Calculated properties

Sr5TaSb3O15 in P3m1 | GAM (remark: doubtful: it includes the strain energy of another functional's geometry) | enthalpy of mixing ΔH_mix from the P-3m1 end members Sr5Ta4O15 and Sr5Sb4O15 -5.034 meV atom⁻¹
Sr5Ta3SbO15 in P3m1 | r2SCAN0 (remark: doubtful: it includes the strain energy of another functional's geometry) | enthalpy of mixing ΔH_mix from the P-3m1 end members Sr5Ta4O15 and Sr5Sb4O15 0.080 meV atom⁻¹